With PBE+U, we obtain for Ba2NiOF5 (space group C2/c) an atomic volume of 16 Å³/atom.